Crystal & Space group & Method & Result \\
\hline
AlNZr₂ & P6₃/mmc & r2SCAN & interband imaginary permittivity ε″ at 3 eV 14; interband imaginary permittivity ε″ at 5 eV 7.5 \\
La₂Pt₃Zn₆ & P6̄2m & r2SCAN & interband imaginary permittivity ε″ at 3 eV 9.8; interband imaginary permittivity ε″ at 5 eV 5.4 \\
Al₂Au₂Pd₃ & C2/m & r2SCAN & interband imaginary permittivity ε″ at 0.5 eV 64; interband imaginary permittivity ε″ at 0.75 eV 36; interband imaginary permittivity ε″ at 1 eV 24; interband imaginary permittivity ε″ at 1.25 eV 19; interband imaginary permittivity ε″ at 1.5 eV 15; interband imaginary permittivity ε″ at 2 eV 12 \\
NiRhSn2 & Pmc21 & r2SCAN & interband imaginary permittivity ε″ at 0.5 eV 39; interband imaginary permittivity ε″ at 0.75 eV 43; interband imaginary permittivity ε″ at 1 eV 35; interband imaginary permittivity ε″ at 1.25 eV 29; interband imaginary permittivity ε″ at 1.5 eV 24; interband imaginary permittivity ε″ at 2 eV 17 \\
LaSc2MgAu4 & R-3m & r2SCAN & interband imaginary permittivity ε″ at 3 eV 6.8; interband imaginary permittivity ε″ at 5 eV 9.4 \\
AgZn3Ga3 & P63/m & r2SCAN & interband imaginary permittivity ε″ at 0.5 eV 217; interband imaginary permittivity ε″ at 0.75 eV 159; interband imaginary permittivity ε″ at 1 eV 71; interband imaginary permittivity ε″ at 1.25 eV 56; interband imaginary permittivity ε″ at 1.5 eV 45; interband imaginary permittivity ε″ at 2 eV 19 \\
SrMg5Zn2 & Immm & r2SCAN & interband imaginary permittivity ε″ at 0.5 eV 60; interband imaginary permittivity ε″ at 0.75 eV 41; interband imaginary permittivity ε″ at 1 eV 28; interband imaginary permittivity ε″ at 1.25 eV 26; interband imaginary permittivity ε″ at 1.5 eV 28; interband imaginary permittivity ε″ at 2 eV 15 \\
GeNiZn & I4/mmm & r2SCAN & interband imaginary permittivity ε″ at 3 eV 10; interband imaginary permittivity ε″ at 5 eV 9.7 \\
Ba₄BrSe₃ & I4/mmm & r2SCAN+rVV10 & interband imaginary permittivity ε″ at 3 eV 0.10; interband imaginary permittivity ε″ at 5 eV 3.4 \\
YPdSn & Pnma & r2SCAN & interband imaginary permittivity ε″ at 0.5 eV 31; interband imaginary permittivity ε″ at 0.75 eV 17; interband imaginary permittivity ε″ at 1 eV 17; interband imaginary permittivity ε″ at 1.25 eV 19; interband imaginary permittivity ε″ at 1.5 eV 16; interband imaginary permittivity ε″ at 2 eV 13 \\
PtRhZr₆ & R3̄ & r2SCAN & interband imaginary permittivity ε″ at 3 eV 12; interband imaginary permittivity ε″ at 5 eV 9.0 \\
NiAs-type CrTe & P63/mmc & r2SCAN & interband imaginary permittivity ε″ at 0.5 eV 44; interband imaginary permittivity ε″ at 0.75 eV 25; interband imaginary permittivity ε″ at 1 eV 12; interband imaginary permittivity ε″ at 1.25 eV 8.7; interband imaginary permittivity ε″ at 1.5 eV 6.0; interband imaginary permittivity ε″ at 2 eV 3.9 \\